Calculated properties

GaAgSiO4 (space group R3c) | PBEsol | maximum longitudinal piezoelectric stress coefficient: 0.44 C/m² | highest longitudinal piezoelectric charge constant: 6.1 pC/N | maximum longitudinal piezoelectric voltage coefficient: 140.3 mV m/N | largest shear component of the piezoelectric tensor d_ij: 10.4 pC/N | piezoelectric d coefficient for hydrostatic loading: 1.7 pC/N | max. k_t²: 4.0 %
NbSnO4 (space group Cm) | r2SCAN | modulus of elasticity in shear: 61 GPa | Young's modulus of elasticity: 161 GPa
HfTi2N3 (space group P-3m1), (01-12) surface | r2SCAN | WF: 2.45 eV
Ca4GdBi3 (space group P-6c2) | r2SCAN | modulus of elasticity in shear: 25 GPa | Young's modulus of elasticity: 63 GPa